First-principles data

## Rh (Fm-3m), ledge along [010] on the (100)-oriented surface, Rh atom coordinated by 8 atoms within 3.20 Å, non-reconstructed (301) vicinal with single-height steps separating terraces of width 5.7 Å
DFT-PBEsol results
outward displacement from the bulk position normal to the vicinal surface: -0.10 Å
mean bond-length relaxation (d − d_bulk)/d_bulk: -1.5 %
εd − EF (occupied states only): -2.47 eV

## wurtzite AlN (P6_3mc), Pd replacing Al, lowest formation energy configuration for each q
DD-r²SCAN results
remark: not checked against measurements
defect relaxation volume in charge state -1 at EF = E_VBM: 8.6 Å³
charge-state -1 relaxation volume, Fermi level pinned to the conduction band edge: 1.6 Å³
biaxial strain coefficient of the formation energy ((001) plane, tensile strain positive) in charge state -1, Fermi energy at the valence-band maximum: -305 meV/%
strain derivative of the defect formation energy for uniaxial stress along [100] (tensile strain positive), charge state -1, EF at the VBM, minimum over defect orientations: -122 meV/%
max ∂E_form/∂ε for [100] uniaxial stress, tension positive, maximum taken over orientations, charge state q = -1, εF = VBM: -102 meV/%

## the gas-phase reaction Ta(NMe2)5 + HF → TaF(NMe2)4 + HNMe2
ωB97M(2)//PBE0-D3(BJ) results
remark: not checked against measurements
heat of reaction at 298 K (ΔH, negative if exothermic): -107.2 kJ/mol

## Ba-alloyed SrTiO3 perovskite with 3 Ba on the Sr sublattice per 4 formula units, lowest arrangement found, (110) film clamped to the lattice of SrRuO3, space group Pmm2, pseudocubic axes a ≤ b
PBEsol on r²SCAN+rVV10 geometries results
remark: not checked against measurements; for one orientation of the dopants
average barium Born charge along a: 2.81 e
average Born effective charge of Ba along the b axis: 2.81 e
mean Born effective charge Z*cc of Ba: 2.76 e
average strontium Born charge along a: 2.61 e
average Born effective charge of Sr along the b axis: 2.61 e
mean Born effective charge Z*cc of Sr: 2.59 e

## gas-phase dissociation Ni(NMe2)⁻ → Ni + NMe2⁻
ωB97M-V//ωB97X-D3(BJ) results
remark: not checked against measurements; the double hybrid and the other functionals disagree; a ground state's spin is unsure
0 K dissociation energy: 2.55 eV

## gaseous BMe2(OSiMe3), name: dimethyl(trimethylsiloxy)borane
ωB97M-V without VV10//ωB97X-D3(BJ) results
remark: not checked against measurements
rotationally averaged electronic polarisability in the static limit: 15.6 Å³

## formation of SiF3* and an adsorbed iodine atom from SiF3I* on silicon-terminated C49-type TiSi2(021) (Miller indices for a < c < b)
rev-vdW-DF2 results
remark: this method missed its lab check
ETS − EIS, with the adsorbed reactant as initial state: 0.28 eV
Ea,app (from the gas-phase reactant): -0.02 eV

## one Au atom on free-standing monolayer 1T-HfS2 with one S vacancy in the upper face
r²SCAN+rVV10 results
remark: not checked against measurements
penetration barrier from above, relative to the landing site: 4.05 eV
out-of-plane diffusion barrier across the sheet from the bottom side, from the landing site: 0.99 eV